DFT results

| Compound | Space group | Functional | Highest polar longitudinal optical phonon frequency [cm^-1] |
|---|---|---|---|
| CaVSi4O11 | Pna21 | r²SCAN+U and HSE06 | 1163 |
| cubic Cr3B7O13Br | No. 219 | r²SCAN+U and HSE06 | 1250 |
| orthorhombic SmCsGeS4 | No. 19 | r²SCAN and r²SCAN+rVV10 | 435 |
| Cu2MnO5 | P-1 | r²SCAN+U and HSE06 | 943 |